## Zn₂In₂O₅ (R3m)
HSEsol+SOC results
computed band gap: 2.36 eV
experimental value: Zn2In2O5 (phase not stated): band gap = 2.8 eV (n-type conducting)